DFT results

Q: What does r2SCAN meta-GGA give for Si at the Σ3 (112)[1-10] symmetric tilt grain boundary in fcc Cu (substituting for Cu on the boundary plane, one solute atom per 0.63 nm²) (remark: this method missed its lab check)?
A: The segregation energy from a substitutional site in bulk Cu (negative if bound) is -0.05 eV.

Q: What does DFT (PBEsol) give for F at the coincidence interface of Cu(111) with β-Si3N4(0001) (one solute atom per 0.50 nm², matched at 9:1 surface cells, rotated by 0°, Si3N4 strained by -0.3% and -0.3%) (remark: not checked against measurements; an idealized interface, with no sites tried inside the Si3N4)?
A: The segregation energy from a substitutional site in bulk Cu (negative if bound) (most stable site) is -2.41 eV.

Q: What does r2SCAN meta-GGA give for Cl at the coincidence interface of Cu(111) with bcc Ta(110) (substituting on the most compressed Cu site, one solute atom per 0.78 nm², matched at 14:10 surface cells, rotated by 10.2°, Ta strained by 3.1% and -2.7%) (remark: not checked against measurements; an idealized interface, with no sites tried inside the Ta)?
A: The segregation energy from a substitutional site in bulk Cu (negative if bound) is -0.02 eV.

Task: estimate the r2SCAN meta-GGA result for palladium at the coincidence-lattice interface of copper (111) with the titanium-terminated (111) face of TiN (substituting on the most open Cu site, one solute atom per 0.66 nm², matched at 4:3 surface cells, rotated by 30°, TiN strained by -2.4% and -2.4%) (remark: not checked against measurements; an idealized interface, with no sites tried inside the TiN).
Answer: segregation energy from a substitutional site in bulk Cu (negative if bound) -0.26 eV

Q: What does r2SCAN meta-GGA give for Cl at the coincidence interface of Cu(111) with Al-terminated α-Al2O3(0001) (substituting on the most open Cu site, one solute atom per 0.72 nm², matched at 13:4 surface cells, rotated by 13.9°, Al2O3 strained by -4.2% and -4.2%) (remark: not checked against measurements; an idealized interface, with no sites tried inside the Al2O3; the cell's two interfaces act on each other across the thin layer)?
A: The segregation energy from a substitutional site in bulk Cu (negative if bound) is -1.40 eV.

Q: What does r2SCAN meta-GGA give for Co at the coincidence interface of Cu(111) with Ta-terminated rock-salt TaN(111) (substituting on the most open Cu site, one solute atom per 0.72 nm², matched at 13:9 surface cells, rotated by 13.9°, TaN strained by -2.3% and -2.3%) (remark: not checked against measurements; an idealized interface, with no sites tried inside the TaN; the partner has distorted)?
A: The segregation energy from a substitutional site in bulk Cu (negative if bound) is -0.26 eV.

Q: What does DFT (PBEsol) give for Cl solute at the CSL-matched Cu(111)‖Ti(0001) interface (one solute atom per 0.66 nm², matched at 4:3 surface cells, rotated by 30°, Ti strained by -0.6% and -0.6%) (remark: not checked against measurements; an idealized interface, with no sites tried inside the Ti; a lower, rearranged form isn't counted)?
A: The segregation energy from a substitutional site in bulk Cu (negative if bound) (most stable site) is -1.33 eV.

Task: estimate the RPBE result for Ru at the coincidence heterointerface of Cu(111) on Si-terminated 3C-SiC(111) (one solute atom per 0.72 nm², matched at 13:9 surface cells, rotated by 13.9°, SiC strained by -1.4% and -1.4%) (remark: not checked against measurements; an idealized interface, with no sites tried inside the SiC).
Answer: segregation energy from a substitutional site in bulk Cu (negative if bound) (most stable site) -0.91 eV